otherwise clean Si(001)-2x1 strained in plane by −3.0%, reaction Cl* + H* → HCl(g) (recombinative desorption) at neighbouring atoms of two dimers in one row (Si-Cl and Si-H), A = 2.22 nm² per surface cell by r2SCAN+rVV10 (remark: this method missed its lab check on barriers; a state with two lone dangling bonds may have a lower, spin-polarized form; no saddle was found) → activation energy barrier (E_a) 2.64 eV
amorphous SiO2 with a surface OH concentration of 4.1 per nm², reaction O-SiH(NMe2)2* + H2O → O-SiH(NMe2)(OH)* + HNMe2 (co-reactant's ligand exchange; following O-H* + SiH(NMe2)3 → O-SiH(NMe2)2* + HNMe2; the grafted Si is bonded to one O of the surface), A = 1.45 nm² per surface cell by HSE06-D3(BJ)//r2SCAN+rVV10 (remark: r2SCAN+rVV10 missed its lab check on barriers; a higher saddle may lie on the way; one patch of a glass that a learned potential made) → E_a from the adsorbed state 0.57 eV, relative energy of the transition state (zero = separated reactants) 0.06 eV, ΔE‡_overall, largest rise from any state to a subsequent one, desorption step included 0.57 eV